Simulation summary

Compound & System & Functional & Remark & Bond dissociation energy at 298 K (as an enthalpy) [kJ mol⁻¹] & Reaction Gibbs energy, Δ$_r$G, at T = 298 K and p = 1 bar [kJ mol⁻¹] & Reaction Gibbs energy, Δ$_r$G, at T = 500 K and p = 1 bar [kJ mol⁻¹] & Reaction Gibbs energy, Δ$_r$G, at T = 700 K and p = 1 bar [kJ mol⁻¹] \\
\hline
gas-phase reaction Ba(iPr-fmd)2 → Ba(iPr-fmd) + iPr-fmd & iPr-fmd: N,N'-diisopropylformamidinato & ωB97M-V//PBE0-D3(BJ) & not checked against measurements & 414.3 & 352 & 306 & 260 \\